Computed values

* LiBaHoS3 [Cmcm]: DFT-r2SCAN m<sub>e</sub>* 0.49 m_e